First-principles data

compound  space group  functional  remark  result
InGaSTe  Pmn2_1  DFT (PBEsol)  -  bulk modulus 28 GPa
NaBi2  Fd-3m  MACE-MPA-0 (machine-learned potential)  -  bulk modulus 31 GPa
MnNi2Al3  P4/mmm  DFT (r2SCAN)  doubtful; without LO-TO splitting  highest zone-center phonon frequency 352 cm-1
MoGeSi  Cmmm  DFT (r2SCAN)  doubtful  phonon-limited resistivity at 300 K 19.3 μΩ cm